First-principles data

We ran PET-OMAD-S (machine-learned potential) on NbMo [Imma, #74] and found that its enthalpy of formation is -0.11 eV atom⁻¹. When SrCdO2 [R-3m, #166] is calculated with DFT-LDA, the enthalpy of formation is -2.16 eV atom⁻¹.